formula, space group, case, functional, remark, result
Co₃Si, Pm3̄m, spins alternating (111) planes, PBEsol+SOC, -, magnetic moment 0.00 Bohr magnetons per atom
Li3MgRh4Zn4, Cm, -, DFT (PBEsol), -, Debye temperature from elastic constants 327.5 K
ruthenium tetroxide (RuO₄), C2/c, +1% biaxial strain in the (001) plane, HSE06+D3, -, first-shell O bond distance (max.) 1.670 Å; out-of-plane strain normal to (001) -0.492 %
Ta₂PdNiSi₄, Pm, -, PET-OMat-S (machine-learned potential), -, Hill-averaged shear modulus G_H 64.24 GPa; E_Hill 170.6 GPa; isotropic Poisson ratio (VRH) 0.328; v_L (polycrystal) 5.291 km/s; S-wave velocity of the polycrystalline material 2.679 km/s; Debye temperature from elastic constants 363.9 K
PbSn₂Mg₂Te₅, I4mm, -, DFT (PBEsol), doubtful: the gap is so narrow that the bands may be inverted, directional harmonic mean hole mass ⟨1/m_h*⟩⁻¹ 0.113 m0
CaRh2Sn7, I4/mmm, -, r2SCAN meta-GGA, -, electronic density of states near the Fermi level (within about 0.2 eV) 0.400 states/eV per atom
BaIn₆Sn₂, P4/mmm, -, r2SCAN meta-GGA, -, average volume per atom 29.5 A^3/atom
Rb3K2LiP2, R-3m, -, DD-RSH-CAM, -, calculated band gap 1.80 eV
CCl₃F, Pnma, -, rVV10, -, formation energy -0.69 eV/atom
Mg₃Sc₂O₆, R3m, -, DFT (PBEsol), -, calculated band gap 2.47 eV
A7 P, R-3m, -0.5% uniaxial strain along [1-100], HSE06+D3(BJ), -, electronic density of states near the Fermi level (within about 0.2 eV) 0.116 states/eV per atom
PbCuPt2O6, Cmmm, on the lattice of PbPdPt2O6, r2SCAN meta-GGA, -, magnetic moment 0.07 Bohr magnetons per atom
Cd4GeSiO8, P2/m, +2.4% biaxial strain in the (010) plane, DFT (PBEsol), -, calculated lowest direct band-gap energy E_dir 0.482 eV
BeAg2F4, I-42m, -, HSE06 hybrid DFT, -, strong-absorption onset (α = 10 μm⁻¹) 6.265 eV; reflectivity at 589 nm 4.819 %; refractive index at 589 nm 1.563; optical constant k at λ = 589 nm 0.000; refractive index at 193 nm 1.853; optical constant k at λ = 193 nm 0.190
MgHgGe₂P₄, I4̄, +2.4% uniaxial strain along [001], TM, -, calculated lowest direct band-gap energy E_dir 1.317 eV
Ga₂Al₂BAs₅, P1, P1 order with 63% unlike pairs, HSE06 hybrid DFT, -, average volume per atom 20.8 A^3/atom